DFT results

Task: estimate the r²SCAN result for La<sub>3</sub>YSi<sub>8</sub> (space group P-4m2).
Answer: mean atomic volume 21.2 Å3/atom

Q: What does r2SCAN+rVV10 give for RuRhIn<sub>2</sub> (space group Fm-3m)?
A: The mean atomic volume is 16.2 Å3/atom.

Q: What does r2SCAN+rVV10 give for MoAs<sub>2</sub>Te<sub>2</sub> (space group R-3m)?
A: The mean atomic volume is 25.7 Å3/atom.

Q: What does r²SCAN give for GaGe (space group P-3m1)?
A: The mean atomic volume is 23.7 Å3/atom.

Task: estimate the r2SCAN+rVV10 result for Tl4PdI6 (space group P4/mnc).
Answer: mean atomic volume 36.5 Å3/atom

Task: estimate the HSE06 result for Cs<sub>4</sub>B<sub>6</sub>Sb<sub>11</sub> (space group R3).
Answer: mean atomic volume 36.2 Å3/atom

Q: What does PBEsol give for ScZrTc<sub>2</sub> (space group Fm-3m)?
A: The mean atomic volume is 16.7 Å3/atom.

Task: estimate the r²SCAN result for ZnBe<sub>2</sub>O<sub>3</sub> (space group Cmc2<sub>1</sub>).
Answer: mean atomic volume 8.2 Å3/atom

Task: estimate the r2SCAN+rVV10 result for TiNbMoSb<sub>2</sub>Te<sub>5</sub> (space group Cm).
Answer: mean atomic volume 23.3 Å3/atom

Q: What does PBEsol give for MgSi<sub>7</sub>C<sub>7</sub> (space group P3m1)?
A: The mean atomic volume is 11.0 Å3/atom.

Task: estimate the r²SCAN result for Ca5Ga2Sb6 (space group Pbam).
Answer: mean atomic volume 29.2 Å3/atom

Q: What does HSE06 give for Sc<sub>4</sub>Ga<sub>2</sub>O<sub>9</sub> (space group Cmc2<sub>1</sub>)?
A: The mean atomic volume is 11.2 Å3/atom.